Q: What does HISS give for yttrium oxide (Y2O3) (C2/m, no. 12)?
A: The calculated band gap E_g is 6.56 eV.
Measurements on Y2O3 (Ia-3) find a band gap of 5.6 eV (approximate value).

Q: What does r2SCAN+SOC give for Mg3Pt4Zn (C2/m, no. 12)?
A: The density of electronic states g(E) within roughly 0.4 eV on either side of the Fermi level is 0.235 states/eV per atom.

Task: estimate the r2SCAN result for a neutral Ir vacancy in IrRhCo2 (I-4m2, no. 119) (36-atom cell).
Answer: average outward relaxation of the first-neighbor shell around the defect -0.045 angstrom and largest displacement magnitude among host-lattice atoms 0.147 angstrom

Q: What does MACE-MPA-0 (machine-learned potential) give for WMo2Al8 (C2/m, no. 12)?
A: The volume is 14.7 Å3/atom.

Task: estimate the LDA result for a (110) film of Ti2NbCo (about 8 Å thick (on the ordered crystal's own axes)).
Answer: density of electronic states g(E) within roughly 0.2 eV on either side of the Fermi level 1.042 states/eV per atom

Q: What does LDA give for O incorporated on the N sublattice in Al2NP (Pmc21, no. 26) (1 in 16) (remark: doubtful: it includes the strain energy of another functional's geometry)?
A: The substitution energy E_sub is -1.06 eV.

Q: What does HSE06 give for Cd incorporated on the Tl sublattice in Tl3TaS3Se (R3m, no. 160) (1 in 12)?
A: The calculated widest DOS gap near the Fermi level E_F is 1.382 eV, the calculated energy separation between the highest filled and lowest empty states is 0.661 eV, the net spin magnetization integrated over the cell is 1 μ_B and the max. atomic spin moment m_s is 0.307 μ_B.

Task: estimate the PBEsol result for a neutral Ge vacancy (site 1 of 2) in Si4CGe3 (Pmm2, no. 25) (32-atom cell, from the pure elements) (remark: doubtful: it includes the strain energy of another functional's geometry).
Answer: formation enthalpy 1.58 eV